Computed values

crystal  symmetry  case  theory  surface formation energy [J m-2]
(100)-oriented Y4ScSb5 surface  No. 87  4.8 Å thin film  SevenNet-l3i5 (machine-learned potential)  0.8